Computed values

N1 Nb2 P1 [P6₃/mmc], Se-on-P substitution, Se doping level: 25%; PBEsol; unit-cell parameter a 3.272 angstrom; c 11.55 angstrom; average distance from the dopant site to its 6 nearest neighbors 2.743 angstrom; change in cell volume per atom 2.342 %
Ga1 S6 Y3 [Cmc2₁], Pb-on-Ga substitution, substituted fraction x = 1/4; HSE06; unit-cell parameter a 10.67 angstrom; b lattice parameter 13.31 angstrom; c 6.530 angstrom; average distance from the dopant site to its 4 nearest neighbors 2.616 angstrom; change in cell volume per atom 1.573 %